Simulation summary

CrNSc3 (Pm-3m) by DFT (r2SCAN) (remark: not the ground state) => DOS near EF (about ±0.2 eV) 0.530 states/eV per atom, spin polarisation of the electronic states near the Fermi level -34.39 %, Hill shear modulus 69.60 GPa, Young's modulus (Voigt–Reuss–Hill average) 170.3 GPa, elastic stiffness coefficient c11 186.1 GPa, elastic stiffness coefficient c12 61.06 GPa
CaAs (P63/mmc), started as wurtzite by MS-PBEl => DOS near EF (about ±0.2 eV) 1.566 states/eV per atom, ⟨vF⟩ 1.976 10⁵ m/s, energy per atom referenced to the P-62m structure 558.1 meV atom⁻¹
Fe2Mn3Ni2Rh (R3m) by DFT (r2SCAN) => DOS near EF (about ±0.2 eV) 0.821 states/eV per atom, spin polarisation of the electronic states near the Fermi level -22.12 %, largest local spin magnetic moment μ_spin 3.755 μ_B
Ti4AgAl5 (P4/mmm), +2.4% uniaxial strain along [001] by SCAN => DOS near EF (about ±0.2 eV) 0.644 states/eV per atom
IrO4W (Cmmm), biaxially strained by +1% in the (100) plane, cell otherwise fixed by DFT (PBEsol) => DOS near EF (about ±0.2 eV) 0.283 states/eV per atom, strain energy per atom 4.379 meV atom⁻¹, half-trace of the in-plane stress tensor (compression negative) 6.680 GPa
CrHfPt6 (P4/mmm) by PBEsol+SOC => DOS near EF (about ±0.2 eV) 0.955 states/eV per atom, largest local spin magnetic moment μ_spin 2.892 μ_B, largest orbital moment magnitude on any atom 0.138 μ_B
YCoMn (Pmma) by OFR2 => DOS near EF (about ±0.2 eV) 1.108 states/eV per atom
Nb6WSi (Pm-3), on the lattice of V6WSi by BEEF-vdW => DOS near EF (about ±0.2 eV) 0.551 states/eV per atom